Computed values

rev-vdW-DF2 gives the reaction (CH3)3CN* → CH3C(CH2)(CH3)N* + H* on Mo(321) (remark: this method missed its lab check) an activation barrier from the adsorbed reactant of 0.80 eV.

r²SCAN+rVV10//rev-vdW-DF2 gives the dissociation of adsorbed CHCHC(O)CHCCHC into adsorbed CCHC(O)CHCCHC and H on Ru(0001) (remark: the same calculation in rev-vdW-DF2 missed its lab check) an activation barrier from the adsorbed reactant of 0.26 eV.

optB88-vdW//rev-vdW-DF2 gives hydrogen transfer from adsorbed CH2 to the Si-terminated (10-11) surface of hexagonal MoSi2 to form adsorbed CH (remark: the same calculation in rev-vdW-DF2 missed its lab check) an activation barrier from the adsorbed reactant of 0.85 eV.

rev-vdW-DF2 predicts that the reaction HCOOH* → HCO* + OH* on Rh(111) precovered with 6.0 Cl per nm² (1.01 nm² cell) (remark: this method missed its lab check on clean surfaces' barriers; the barrier may be too high, as the path starts above the reactants' lowest state) has an activation barrier from the adsorbed reactant of 1.14 eV, a reverse activation barrier from the separately adsorbed products of 0.59 eV, an energy of the transition state relative to the gas-phase reactant of 0.45 eV and an energy of the transition state less that on the clean surface, both relative to the gas of 0.66 eV.